With HSE06 hybrid DFT, we obtain for Ga4Sb3As (P3m1) a density of electronic states g(E) within roughly 0.2 eV on either side of the Fermi level of 0.014 states/eV per atom.

Calculations on SiGeS2Se2 (Imma, no. 74) with SCAN (remark: doubtful) yield a mh* (harmonic average over directions) of 1.088 mₑ.

With r2SCAN+D3(BJ)-ATM, we obtain for TaAu5 (C2/m) (-1.5% biaxial strain in the (001) plane) (remark: doubtful) a strain energy per atom of 4.298 meV per atom.

With DFT (PBEsol), we obtain for TaRu5 (Cmmm, no. 65) a min. optical phonon freq. at Γ (imag. as negative) of 105.6 cm⁻¹.

With SevenNet-l3i5 (machine-learned potential), we obtain for Sb2O2S (C2/c, no. 15) (remark: doubtful: it relaxed to a cell whose proportions differ from the given one's by over 8%; without LO-TO splitting) a highest phonon wavenumber at q = 0 (without LO–TO splitting) of 521 cm⁻¹.

Calculations on SnHfO3 (R3m, no. 160) (-1.5% (0001) biaxial strain) with r2SCAN meta-GGA yield an ε(0) of 21.6.

With mBEEF, we obtain for Mo7Au (P4/mmm) a density of electronic states g(E) within roughly 0.2 eV on either side of the Fermi level of 0.850 states/eV per atom.

Calculations on Cu3AgBr4Cl4 (C2/m) with rVV10 yield a density of 4.290 g/cm³, a mean nearest-neighbour distance of 2.407 Å, a lattice constant a of 13.73 Å, a b-axis lattice constant of 6.995 Å, a c-axis lattice parameter of 7.159 Å and a lattice angle β of the conventional cell of 121.2 deg.